{"compound": "Al0.25Ga0.75N/Al0.5Ga0.5N on AlN(0001)", "method": "HSE06 + spin-orbit coupling", "Ec(Al0.5Ga0.5N) - Ec(Al0.25Ga0.75N) [eV]": 0.316, "computed band gap of Al0.25Ga0.75N [eV]": 3.856, "computed band gap of Al0.5Ga0.5N [eV]": 4.367}
{"compound": "1L WSe2/amorphous Y0.8Si0.2O1.6 interface", "method": "dielectric-dependent PBE0", "remark": "a learned potential made the glass; this method failed its lab check", "computed gate dielectric bandgap [eV]": 6.271}
{"compound": "grossite CaAl4O7(100)/tetragonal InGaP2(001) [zincblende (100)] stack", "method": "r2SCAN+rVV10", "interfacial work of separation [J/m^2]": 0.83, "shortest interatomic distance across the interface [angstrom]": 2.11, "interface dipole potential step ΔV [eV]": -1.15}
{"compound": "cubic CoSi2(111)/hexagonal Pd2Si(0001) stack", "method": "r2SCAN+rVV10", "interfacial work of separation [J/m^2]": 2.93, "shortest interatomic distance across the interface [angstrom]": 2.41, "contact potential difference [eV]": 0.70}
{"compound": "tetragonal SnO2(110)/orthorhombic Sn2S3(001) stack", "method": "r2SCAN+rVV10", "interfacial work of separation [J/m^2]": 0.47, "shortest interatomic distance across the interface [angstrom]": 2.18, "interface dipole potential step ΔV [eV]": 0.86}
{"compound": "interface of GaAs with In0.125Ga0.875As0.25P0.75, strained to GaAs (110)", "method": "HSE06 + spin-orbit coupling", "Ec(In0.125Ga0.875As0.25P0.75) - Ec(GaAs) [eV]": 0.150, "Ev(GaAs) - Ev(In0.125Ga0.875As0.25P0.75) [eV]": 0.269, "computed band gap of GaAs [eV]": 1.304, "computed band gap of In0.125Ga0.875As0.25P0.75 [eV]": 1.723}
{"compound": "Fm-3m Fe3Si(111) on I4/m Ga2Te5(100)", "method": "r2SCAN+rVV10 with HSE06 band edges", "remark": "this method failed a lab check: a barrier's change between two metals on one substrate", "electron barrier height [eV]": 0.47, "hole barrier height [eV]": 1.02}
{"compound": "bcc Mo(110) on cubic GaP(110)", "method": "r2SCAN+rVV10 with HSE06 band edges", "remark": "this method failed a lab check: a barrier's change between two metals on one substrate", "electron barrier height [eV]": 0.96, "hole barrier height [eV]": 1.26, "experiment": "Mo on GaP: Schottky barrier for electrons = 1.13 eV (300 K, n-type, highest reported value)"}